Calculated properties

Crystal; Symmetry; Case; Theory; Electron band mass [mₑ]
monoclinic HfSSe; C2/m; sheet, 2 ML; PBE+D3(BJ); 0.32
InGa5Al2As8; Pm; -; GGA-PBE; 0.04